{"formula": "Y2Se3", "sg": "Fddd, #70", "case": "(001) surface, 18.1 Å thin film", "xc": "GGA-PBEsol", "γ_surf [J/m2]": 0.52}
{"formula": "GaAu2BaGe", "sg": "P4/nmm, #129", "case": "(100) surface, 6.9 Å thin film", "xc": "r²SCAN", "γ_surf [J/m2]": 0.77}
{"formula": "Pt3YP", "sg": "I4mm, #107", "case": "(100) surface, 7.9 Å thin film", "xc": "HSE06", "remark": "doubtful: it includes the strain energy of another functional's geometry", "γ_surf [J/m2]": 1.59}
{"formula": "Cd2Dy", "sg": "P6/mmm, #191", "case": "(11-20) surface, 9.9 Å thin film", "xc": "MACE-MPA-0 (machine-learned potential)", "γ_surf [J/m2]": 0.85}
{"formula": "MoSrO4", "sg": "Cmcm, #63", "case": "(100) surface, 11.4 Å thin film", "xc": "vdW-DF-cx", "remark": "doubtful: it includes the strain energy of another functional's geometry", "γ_surf [J/m2]": 0.37}
{"formula": "CuAg3", "sg": "P6_3/mmc, #194", "case": "(10-10) surface, 9.7 Å thin film", "xc": "GGA-PBEsol", "γ_surf [J/m2]": 1.09}
{"formula": "V4Fe5Ga", "sg": "P4/mmm", "case": "(101) surface, 8.4 Å film", "xc": "GGA-PBEsol", "remark": "doubtful", "γ_surf [J/m2]": 3.12}
{"formula": "Ba2Se3", "sg": "Cmc2_1, #36", "case": "(010) surface, 4.4 Å thin film", "xc": "r²SCAN", "remark": "doubtful: it includes the strain energy of another functional's geometry", "γ_surf [J/m2]": 0.26}